Computed values

O_i near the amorphous SiO2/amorphous InGaZnO4 interface, model 2, in amorphous InGaZnO4, 4.0 Å from interface 2, coordinated by 2 In and 1 Zn in charge state +2 and by 2 In and 1 Zn in charge state -2
functional: HISS
remark: one site in one model; shallow levels aren't counted; the defect moves or rebonds away from this site
equilibrium charge state for E_F = E_VBM of a-InGaZnO4: 2 e
thermodynamically stable charge state for E_F at the a-InGaZnO4 CBM: -2 e